Computed values

Formula & Symmetry & Case & Method & Result \\
\hline
Ta$_2$Ni$_3$Zn intermetallic & P6$_3$/mmc, #194 & (10-10) surface plane, t$_{film}$ = 12.6 Å & hybrid DFT (HSE06) & density of states within about 0.2 eV of the Fermi energy 0.653 states/eV per atom \\
Sc$_2$HfCu intermetallic & P4/mmm, #123 & - & HSEsol+SOC & density of states within about 0.2 eV of the Fermi energy 0.760 states/eV per atom; Fermi velocity averaged over the Fermi surface 3.242 10⁵ m/s \\